Simulation summary

We ran HSE06 on r2SCAN geometries on In2O3 (Ia-3) with Ga on 3.12% of the In sites (9.5×10²⁰ cm⁻³) (periodic array of neutral dopants, site beside 6 O, at the undoped r2SCAN lattice, site symmetry -3, no spin-orbit coupling) (remark: not checked against measurements) and found that its calculated EC − EV of the undoped host is 2.587 eV.
When crystalline Si3Ge (P-4m2) with 7.5×10²⁰ cm⁻³ of N impurities at 2.08% Si-site occupancy (ordered alloy, periodic array of neutral dopants, site beside 4 Si, at the undoped r2SCAN lattice, site symmetry m, no spin-orbit coupling) is calculated with HSE06 on r2SCAN geometries (remark: not checked against measurements), the calculated EC − EV of the undoped host is 0.907 eV.